| Formula | Space group | System | Method | Remark | Result |
|---|---|---|---|---|---|
| otherwise hydrogen-terminated Ge(110) surface | - | band of the Ge-P stretch of PH2 bonded to Ge (one mode per cell) at the reacting site after the step PH3(g) → PH2* + H* (at two bonded surface atoms (bare Ge and bare Ge)), 1.4 nm² supercell | rev-vdW-DF2 | not checked against measurements; the product may have lower forms | infrared intensity (per cell, field normal to the surface) 0.8 km/mol |
| Si vacancy near the SiO2 interface with fully relaxed (001)-oriented Si0.75Ge0.25 | - | 1.2 Å into the Si0.75Ge0.25 from interface 1, at a site bonded to 1 Ge + 1 O + 2 Si | TASK | one site in one model; includes a wider rearrangement of the stack; the carrier is trapped on other atoms nearby; its rebonding leaves an atom further out short of a bond; not converged with the cell's size; the same calculation in HSE06 missed its lab check | effective correlation energy U (charge 0) 0.79 eV |
| amorphous InGaZnO_x (In/Ga/Zn molar ratio 5/1/6) | - | In atom (with a share of the trapped electrons; neighbours O at 2.15, 2.17, 2.24 and 2.49 Å; nearest metal Zn at 2.72 Å; 3.1 Å from the defect) at interstitial H (charge -1; as a hydroxyl; nearest metals Zn at 2.4 Å, Zn at 2.4 Å, In at 2.6 Å, In at 2.7 Å and Ga at 3.1 Å) | r2SCAN | a learned potential made the glass; it may ionize in a larger cell; metals trap two of the electrons, and in HSE06 such forms are almost never as stable as charge +1 | gain of s electrons in the atom's sphere (relative to the same atom without the defect) 0.16 |
| Si3Ge (P-4m2) with Zn on 6.25% of the Ge sites (7.5×10²⁰ cm⁻³) | - | ordered alloy, periodic array of neutral dopants, at the undoped r2SCAN lattice, no spin-orbit coupling | HSE06 on r2SCAN geometries | this method missed its lab check; the band is ill-defined at some k-points | optical effective mass of the holes 0.396 m_e; unscreened plasma energy 2.29 eV |
| gaseous SnF4(NCMe) | - | name: (acetonitrile)tetrafluorotin | G0W0@ωB97X-D3(BJ)//ωB97X-D3(BJ) | not checked against measurements | binding energy of occupied level 8 (counted from the highest, with levels of like energy grouped) 18.5 eV; binding energy of occupied level 9 (counted from the highest, with levels of like energy grouped) 19.5 eV; binding energy of occupied level 10 (counted from the highest, with levels of like energy grouped) 26.7 eV; binding energy of occupied level 11 (counted from the highest, with levels of like energy grouped) 30.9 eV; binding energy of occupied level 12 (counted from the highest, with levels of like energy grouped) 35.3 eV; binding energy of occupied level 13 (counted from the highest, with levels of like energy grouped) 36.0 eV |
| AsGa | No. 216 | Si_Ga at the perfect screw dislocation, Burgers vector 1/2⟨110⟩, line along ⟨110⟩, core structure: glide set, reconstructed with a double period, one defect per 16.0 Å of line | HSE06 on r2SCAN geometries | the same calculation in r2SCAN missed its lab check in Si | binding energy to the dislocation (positive if they attract, Fermi level 0.17 eV above the valence band) 0.19 eV; binding energy to the dislocation (positive if they attract, Fermi level 1.16 eV above the valence band) 0.98 eV |
| SiH2I adsorbed on (111)-oriented, Ni/Si-terminated NiSi after prior adsorption of 6.9 Cl atoms per nm² | - | 1.16 nm² surface supercell | rev-vdW-DF2 | - | shortest bond from adsorbate Si to surface Si 2.34 Å; shortest bond from adsorbate Si to surface Ni 2.43 Å; shortest bond from adsorbate H to surface Ni 1.62 Å; longest Si-H bond length within the adsorbate 1.61 Å; Si-I bond length within the adsorbate 2.46 Å |
| reaction Al(C2H5)2(Cp)* → Al(C2H5)2* + (Cp)* on Al/Cu-terminated θ-CuAl2(101) | - | - | rev-vdW-DF2 | - | Al-C distance in the transition state (breaking bond) 3.15 Å; magnitude of the transition state's imaginary frequency (rigid slab) 85 cm-1; net Bader charge on the adsorbate in the transition state -0.39 e; zero-point correction to the forward barrier 0.01 eV |